Simulation summary

compound  symmetry  functional  remark  ΔE_mix vs. R3m TiF₂ and R3m ZrF₂ [meV/atom]
Zr₃TiF₈  R3m, #160  r2SCAN+rVV10  doubtful: it includes the strain energy of another functional's geometry  12.80